{"formula": "H/Ge(111) at a coverage of one H on every top-layer Ge atom", "case": "etch step (*Ge)GeH2Cl + HCl(g) → *GeH + GeH2Cl2(g) (HCl breaking the last Ge-Ge back bond), simulation cell of 1.25 nm²", "xc": "transition-state theory on HSE06-D3(BJ)//r²SCAN+rVV10", "remark": "r2SCAN+rVV10 missed its lab check on barriers", "log10(r/s⁻¹) for barrier crossing per vacant site from the gas at 1 Torr and 25 °C": -22.9, "log10(r/s⁻¹) for barrier crossing per vacant site from the gas at 1 Torr and 250 °C": -11.7, "log10(r/s⁻¹) for barrier crossing per vacant site from the gas at 1 Torr and 600 °C": -5.6, "log10 of the forward rate constant (s⁻¹) at 25 °C, starting from the adsorbed reactant": -17.6, "log10 of the forward rate constant (s⁻¹) at 250 °C, starting from the adsorbed reactant": -4.7, "log10 of the forward rate constant (s⁻¹) at 600 °C, starting from the adsorbed reactant": 2.1}
{"formula": "(101) surface of α-cristobalite SiO2 with a single-silanol density of 4.9 nm⁻²", "case": "etch step (*O)SiCl3 + Cl2(g) → *OCl + SiCl4(g) (Cl2 breaking the last Si-O back bond; once the site has reacted with 2 HCl), simulation cell of 1.63 nm²", "xc": "transition-state theory on HSE06-D3(BJ)//r²SCAN+rVV10", "remark": "r2SCAN+rVV10 missed its lab check on barriers; a lower path may exist", "log10(r/s⁻¹) for barrier crossing per vacant site from the gas at 1 Torr and 25 °C": -45.1, "log10(r/s⁻¹) for barrier crossing per vacant site from the gas at 1 Torr and 250 °C": -24.9, "log10(r/s⁻¹) for barrier crossing per vacant site from the gas at 1 Torr and 600 °C": -14.1, "log10 of the forward rate constant (s⁻¹) at 25 °C, starting from the adsorbed reactant": -39.9, "log10 of the forward rate constant (s⁻¹) at 250 °C, starting from the adsorbed reactant": -18.0, "log10 of the forward rate constant (s⁻¹) at 600 °C, starting from the adsorbed reactant": -6.3}
{"formula": "β-Si3N4(0001) with 6.0 NH2 and 6.0 NH per nm²", "case": "etch step (*N)2(*NH)Si(CF3) + HF(g) → (*N)2(*NH)SiF + CHF3(g) (HF replacing CF3), 1.50 nm² cell", "xc": "transition-state theory on HSE06-D3(BJ)//r²SCAN+rVV10", "remark": "r2SCAN+rVV10 missed its lab check on barriers; a higher saddle may lie on the way; a lower path may exist", "log10(r/s⁻¹) for barrier crossing per vacant site from the gas at 1 Torr and 250 °C": -15.9, "log10(r/s⁻¹) for barrier crossing per vacant site from the gas at 1 Torr and 600 °C": -7.8, "log10 of the forward rate constant (s⁻¹) at 25 °C, starting from the adsorbed reactant": -31.4, "log10 of the forward rate constant (s⁻¹) at 250 °C, starting from the adsorbed reactant": -11.8, "log10 of the forward rate constant (s⁻¹) at 600 °C, starting from the adsorbed reactant": -1.3}
{"formula": "H/Si(110) at a coverage of one H on every top-layer Si atom", "case": "etch step (*Si)(*SiH)Si(OH)2 + HF(g) → (*SiH)SiF(OH)2 + *SiH (HF breaking the Si-Si back bond; once the site has reacted with 1 H2O), simulation cell of 1.25 nm²", "xc": "transition-state theory on r²SCAN+rVV10", "remark": "this method missed its lab check on barriers", "log10(r/s⁻¹) for barrier crossing per vacant site from the gas at 1 Torr and 25 °C": -13.0, "log10(r/s⁻¹) for barrier crossing per vacant site from the gas at 1 Torr and 250 °C": -6.0, "log10(r/s⁻¹) for barrier crossing per vacant site from the gas at 1 Torr and 600 °C": -2.3, "log10 of the forward rate constant (s⁻¹) at 25 °C, starting from the adsorbed reactant": -11.8, "log10 of the forward rate constant (s⁻¹) at 250 °C, starting from the adsorbed reactant": -1.1, "log10 of the forward rate constant (s⁻¹) at 600 °C, starting from the adsorbed reactant": 4.6}
{"formula": "adsorbate-free anatase TiO2(101)", "case": "etch step NF3(g) → F (on 1 Ti) + F (on 2 Ti) + NF (on 1 O), which frees NOF, with the surface's Ti-O and Ti-O parted (NF3 breaking its N-F bond), surface area of 1.16 nm² per cell", "xc": "transition-state theory on RPBE//r²SCAN+rVV10", "remark": "not checked against measurements", "log10(rate/s⁻¹) per free site, from the gas at 1 Torr and 25 °C": -14.9, "log10(rate/s⁻¹) per free site, from the gas at 1 Torr and 250 °C": -7.8, "log10(rate/s⁻¹) per free site, from the gas at 1 Torr and 600 °C": -3.8}
{"formula": "diamond(111) bearing one H atom on each of its top C atoms", "case": "etch step (*C)3CH + HF(g) → (*C)3CF + H2(g) (HF replacing H), simulation cell of 0.88 nm²", "xc": "transition-state theory on HSE06-D3(BJ)//r²SCAN+rVV10", "remark": "r2SCAN+rVV10 missed its lab check on barriers", "log10(r/s⁻¹) for barrier crossing per vacant site from the gas at 1 Torr and 25 °C": -56.1, "log10(r/s⁻¹) for barrier crossing per vacant site from the gas at 1 Torr and 250 °C": -30.3, "log10(r/s⁻¹) for barrier crossing per vacant site from the gas at 1 Torr and 600 °C": -16.3, "log10 of the forward rate constant (s⁻¹) at 25 °C, starting from the adsorbed reactant": -49.5}
{"formula": "bare InP(110)", "case": "reaction As(CH3)3(g) → As(CH3)2* + CH3* (dissociative adsorption; As(CH3)2 goes to the P atom and CH3 to the In atom) at two bonded surface atoms (bare In and bare P), in-plane supercell area of 1.47 nm²", "xc": "transition-state theory on HSE06-D3(BJ)//r²SCAN+rVV10", "remark": "r2SCAN+rVV10 missed its lab check on barriers; a higher saddle may lie on the way; a lower path may exist", "log10(r/s⁻¹) per free site from the gas at 1 Torr and 400 °C": -8.9, "log10(r/s⁻¹) per free site from the gas at 1 Torr and 550 °C": -6.9, "log10(r/s⁻¹) per free site from the gas at 1 Torr and 700 °C": -5.5, "log_10 k(400 °C) for barrier crossing by the adsorbed reactant (k in s⁻¹)": -6.9, "log_10 k(550 °C) for barrier crossing by the adsorbed reactant (k in s⁻¹)": -3.2, "log_10 k(700 °C) for barrier crossing by the adsorbed reactant (k in s⁻¹)": -0.6}
{"formula": "4H-SiC(000-1) surface with each topmost C atom terminated by one H atom", "case": "etch step (*Si)3CH + H(g) → (*Si)2CH2 + *Si• (H• breaking the C-Si back bond, from the C side), simulation cell of 0.98 nm²", "xc": "transition-state theory on HSE06-D3(BJ)//r²SCAN+rVV10", "remark": "this method missed its lab check on barriers; a lower path may exist; on the hexagonally stacked one of this polytype's two terraces; semilocal DFT tends to lower or remove radicals' barriers", "log10(r/s⁻¹) for barrier crossing per vacant site from the gas at 1 Torr and 25 °C": -14.5, "log10(r/s⁻¹) for barrier crossing per vacant site from the gas at 1 Torr and 250 °C": -6.1, "log10(r/s⁻¹) for barrier crossing per vacant site from the gas at 1 Torr and 600 °C": -1.6}
{"formula": "non-crystalline Si2N2O with functional groups at areal densities of 1.7 nm⁻² (NH2), 3.4 nm⁻² (OH) and 3.4 nm⁻² (NH)", "case": "etch step (*N)(*O)2Si(NH2) + HF(g) → (*N)(*O)SiF(NH2) + *OH (HF breaking the Si-O back bond), attack on the 1.63 Å bond of the Si with pre-reaction bonds to O (1.63, 1.64 Å) and N (1.71, 1.72 Å), in a cell of 1.18 nm²", "xc": "transition-state theory on r²SCAN+rVV10", "remark": "this method missed its lab check on barriers; its edge-sharing tetrahedra may be unusually reactive; one patch of a glass that a learned potential made; one site of one small amorphous model; the surface is metastable, as it has a lower form", "log10(r/s⁻¹) for barrier crossing per vacant site from the gas at 1 Torr and 250 °C": 1.5, "log10(r/s⁻¹) for barrier crossing per vacant site from the gas at 1 Torr and 600 °C": 1.9, "log10 of the forward rate constant (s⁻¹) at 25 °C, starting from the adsorbed reactant": -4.4, "log10 of the forward rate constant (s⁻¹) at 250 °C, starting from the adsorbed reactant": 3.1, "log10 of the forward rate constant (s⁻¹) at 600 °C, starting from the adsorbed reactant": 7.2}
{"formula": "fluorinated (-111) surface of monoclinic ZrO2 with 18.0 F atoms per nm²", "case": "ligand transfer F* + AlCl2(CH3) → Cl* + AlFCl(CH3), which hands Cl to a top Zr atom (originally bonded to 5 F and 3 O), surface area of 1.33 nm² per cell", "xc": "transition-state theory on RPBE//r²SCAN+rVV10", "remark": "r2SCAN+rVV10 missed its lab check on barriers; a higher saddle may lie on the way; the barrier may be largely the molecule's release from another site; the products lie above the transition state; the starting site has a lower form; the surface is metastable, as it has a lower form", "log10(rate/s⁻¹) per free site, from the gas at 1 Torr and 350 °C": -3.1}
{"formula": "AlN(10-10) with full NH2 coverage of the surface Al sites and full H coverage of the surface N sites (one per site)", "case": "reaction N-H* + AlHMe2 → N-AlMe2* + H2 (first ligand exchange), A = 0.93 nm² per surface cell", "xc": "transition-state theory on ωB97M-V//r²SCAN+rVV10", "remark": "r2SCAN+rVV10 missed its lab check on barriers", "log10(rate/s⁻¹) per free site from the gas at 1 Torr, 400 °C": 4.7, "base-10 logarithm of the rate constant (s⁻¹) at 100 °C, with the adsorbed state as the initial state": 0.8, "base-10 logarithm of the rate constant (s⁻¹) at 200 °C, with the adsorbed state as the initial state": 3.3, "base-10 logarithm of the rate constant (s⁻¹) at 300 °C, with the adsorbed state as the initial state": 5.0, "base-10 logarithm of the rate constant (s⁻¹) at 400 °C, with the adsorbed state as the initial state": 6.2}